[r2SCAN meta-GGA] Ga4AsSb3 (space group #8): minimum interatomic distance = 2.467 Å
[DFT (PBE)] GeSiN2O(100) slab (space group #4), 9.7 Å slab (remark: doubtful): minimum interatomic distance = 1.611 Å